DFT results

formula; space group; theory; remark; second-order elastic constant C12 [GPa]; second-order elastic constant C13 [GPa]; second-order elastic constant C33 [GPa]; second-order elastic constant C44 [GPa]; largest single-site spin moment (m_max) [μ_B]; Hill-averaged Poisson ratio
RbCrSe2; I-4m2; DFT-r2SCAN; -; 15.03; 23.81; 43.73; 17.47; 3.129; 0.292
V2CO; P4/mmm; DFT-PBEsol; not the ground state; 329.3; 96.54; 601.0; 104.9; 0.482; 0.290